r²SCAN+U predicts that Ca₂AgNi₂V₃O₁₂ [I4₁/acd] has an energy above the ground-state hull of 0.0 meV per atom and a density of 4.54 g/cc.